DFT results

compound; symmetry; case; method; remark; surface energy [J/m²]
tetragonal Be4Zn2As2Te3; I-4m2, No. 119; (103)-oriented surface; r2SCAN meta-GGA; -; 0.52
Ba2AlNbO6; P63/mmc; (11-20) surface; r2SCAN meta-GGA; -; 1.29
GaSn2Bi; I-42d; (100) surface; RPBE; perhaps lowered by a distortion; 0.35
orthorhombic Hf3NiPt2; Cmcm, No. 63; (010)-oriented surface, no spin; r2SCAN meta-GGA; -; 1.79
orthorhombic Sc3CoSb2; Pnma, No. 62; (201)-oriented surface; r2SCAN meta-GGA; -; 1.06
monoclinic Pb2TiOF6; C2/m, No. 12; (310)-oriented surface; r2SCAN meta-GGA; perhaps lowered by a distortion; 0.31
hexagonal Ni9Cu3Ge4Si2; P-62m, No. 189; (10-12)-oriented surface, no spin; r2SCAN meta-GGA; -; 1.42
Wadsley–Roth Nb9VO25; -; (100)-oriented surface; r2SCAN meta-GGA; -; 0.89
Ca2HfO4; Pmc21; (100) surface; r2SCAN meta-GGA; -; 1.00
tetragonal BaCa2Zn3Te2O12; I41/acd, No. 142; (110)-oriented surface; r2SCAN meta-GGA; -; 1.75
tetragonal Zr2MnGe2; P4/mbm, No. 127; (301)-oriented surface; r2SCAN meta-GGA; -; 1.65
cubic Zr7Co4As8; F-43m, No. 216; (310)-oriented surface, no spin; r2SCAN meta-GGA; -; 1.58
monoclinic KNiCr4S8; C2/m, No. 12; (100)-oriented surface; r2SCAN meta-GGA; -; 0.64
monoclinic Ba4Ti4Ge5O22; C2/m, No. 12; (110)-oriented surface; r2SCAN meta-GGA; -; 1.05
orthorhombic Mg2VB5; Cmcm, No. 63; (131)-oriented surface; r2SCAN meta-GGA; -; 2.02
orthorhombic LuTi2N2; Immm, No. 71; (103)-oriented surface; DFT (PBEsol); -; 1.60
rhombohedral Ba2Pd3Ag14; R-3m, No. 166; (10-10)-oriented surface; r2SCAN meta-GGA; -; 0.95
monoclinic Cs5Rb10Cu15SbO4(AsO4)9; Cm, No. 8; (001)-oriented surface; r2SCAN meta-GGA; -; 0.38
orthorhombic Ti3BO; Pmn21, No. 31; (121)-oriented surface; r2SCAN meta-GGA; -; 2.51
monoclinic CaMgAl2Si2N6; Pc, No. 7; (011)-oriented surface; r2SCAN meta-GGA; may be polar; 2.04
L12 scandium trialuminide; Pm-3m, No. 221; (221)-oriented surface; r2SCAN meta-GGA; -; 1.51
Ta3AlSi5; C2; (010) surface; DFT (PBEsol); -; 2.53
Cr3Si-type Mo3Sn; -; (211)-oriented surface; r2SCAN meta-GGA; -; 2.32
cubic Laves phase LaAl2; Fd-3m; (110) surface; r2SCAN meta-GGA; -; 1.16
cubic KNa2Sb; Fm-3m, No. 225; (111)-oriented surface; r2SCAN+rVV10; may be polar; 0.55
trigonal KSr2NF2; P-3m1, No. 164; (0001)-oriented surface; r2SCAN meta-GGA; -; 0.57
monoclinic Na2CuVSe4; C2, No. 5; (10-1)-oriented surface; r2SCAN+rVV10; -; 0.28
MgInPTe; Pmn21; (130) surface; r2SCAN+rVV10; -; 0.53
tetragonal PbCdI4; I41/a, No. 88; (100)-oriented surface; r2SCAN+rVV10; -; 0.21
orthorhombic Zr4Ge3Si5; Amm2, No. 38; (013)-oriented surface; r2SCAN meta-GGA; -; 1.47
tetragonal thorium silicate (ThSiO4); I41/a, No. 88; (105)-oriented surface; r2SCAN meta-GGA; -; 1.20
triclinic Na2Ba3Sr3Ca2B6N12; P-1, No. 2; (1-10)-oriented surface; r2SCAN meta-GGA; may be polar; 1.15